Computed values

Crystal; Space group; Case; Functional; Remark; Result; lab value
Hf5Zr2N2; C2/m; (010) surface, 4.4 Å film; PET-OMat-S (machine-learned potential); -; E_surf 1.4 J m-2; -
L12-ordered Au3Cu; -; Re_Cu, site fraction 1/8; vdW-DF3-opt1; doubtful: it includes the strain energy of another functional's geometry; ΔE_sub 2.9 eV; -
Fr2BiF6; -; (10-11) film, about 8 Å thick (on the ordered crystal's own axes); HSE06; -; workfunction 6.5 eV; -
monoclinic H3LiS2; C2/m; -; SG4; doubtful; harmonic average of the effective mass of holes over crystal directions 1.368 m0; -
monoclinic MoTa2 (100) surface; C2/m; 16.0 Å thick film; HSEsol; -; calculated bandgap 0.0 eV; -
tetragonal BeCd4Te5; I-4; Au_Cd, site fraction 1/12; PBEsol; -; "calculated largest energy gap near the Fermi level 0.882 eV; calculated HOMO-LUMO gap 0.000 eV"; -
Rb3NbSe3Te; R3m; neutral Nb-on-Te antisite, 32-atom cell, from the pure elements; MS2; doubtful: it includes the strain energy of another functional's geometry; E_form 7.5 eV; -
MoPd2Si3; Pmc21; (110) surface, 9.6 Å film; r2SCAN; -; average DOS within approximately ±0.2 eV of the Fermi level 0.379 states/eV per atom; -
Mg3ZnGa4; P-1; neutral O interstitial, 32-atom cell; HSE12s; -; average DOS within approximately ±0.4 eV of the Fermi level 0.289 states/eV per atom; -
Li2BaSiSTe3; Cm; -; PET-OMat-S (machine-learned potential); -; mean atomic volume 30 Å^3/atom; -
tetragonal IrNiSb2Sr (100) surface; P4/nmm; 9.1 Å thick film; HISS; -; average DOS within approximately ±0.2 eV of the Fermi level 0.490 states/eV per atom; -
tetragonal Ir2NiSc3; P4/mmm; -; PET-OMat-S (machine-learned potential); -; "single-crystal elastic constant C44 67.23 GPa; Poisson's ratio (Voigt–Reuss–Hill average) 0.303; polycrystalline P-wave velocity 4.758 km s⁻¹; transverse acoustic velocity vT in polycrystalline form 2.527 km s⁻¹; Debye characteristic temperature from elastic data 329.9 K"; -
tetragonal Ag7Ba2Mg; P-4m2; neutral Mg_Ba, 30-site supercell; optB88-vdW; -; average DOS within approximately ±0.4 eV of the Fermi level 0.385 states/eV per atom; -
Cs4Ga2H8ClF; I4/mmm; -; PET-MAD-S 1.6+D3(BJ) (machine-learned potential); -; "Γ-point frequency of the computational cell's topmost phonon branch 1500 1/cm; energy relative to the composition-weighted average of Cs2GaH4F and Cs2GaH4Cl in their P4/mmm forms -8.641 meV per atom"; -
triclinic AsMnSe4; P-1; -; mBEEF; -; net magnetization 0.4 μB per atom; -
triclinic BaO12Sc2Se4; P-1; Ga_Se (site 2 of 2), site fraction 1/8; HSE06; -; "lattice parameter a 5.484 angstrom; cell length b 7.119 angstrom; lattice parameter c 8.021 angstrom; average bond length at the dopant site (3 nearest neighbors) 1.763 angstrom; ΔV_atom/V_atom 1.156 %"; -
monoclinic BaCaZn; C2/m; -; PBEsol; -; bulk modulus B0 18 GPa; -
tetragonal MnNb8 (100) surface; I4/mmm; 4.8 Å thick film; HSE06; -; average DOS within approximately ±0.2 eV of the Fermi level 0.858 states/eV per atom; -
triclinic BaGa2Ni3; P-1; -; PBEsol; -; Debye characteristic temperature from elastic data 253.0 K; -
orthorhombic AuCu4Sn3; Pmm2; -; r2SCAN+SOC; -; average DOS within approximately ±0.4 eV of the Fermi level 0.395 states/eV per atom; -
rhombohedral In4PSb3 (11-20) surface; R3m; 4.5 Å thick film; HSE06; -; EA 3.5 eV; -
3R-silver indium oxide; -; -; HISS; -; "calculated largest energy gap near the Fermi level 2.446 eV; calculated HOMO-LUMO gap 2.446 eV"; band gap = 1.9 eV (α, delafossite)
trigonal Ba3Hf2InO9; P-3m1; Sr_Ba (site 1 of 2), site fraction 1/6; SevenNet-0 (machine-learned potential); doubtful; ΔE_sub 0.1 eV; -
rhombohedral AlN7Sc6; R-3; O_N (next to 6 Sc), site fraction 1/14; LDA; doubtful: it includes the strain energy of another functional's geometry; ΔE_sub -3.1 eV; -